We ran PBEsol on the (001) surface plane of nickel gold silicide (Ni4Au2Si7) (space group C2/m) (14.9 Å thick film) and found that its work function is 4.92 eV.
When the (100) surface of UCoP2 (space group P4/nmm) (7.3 Å film) is calculated with PBEsol, the work function is 4.03 eV.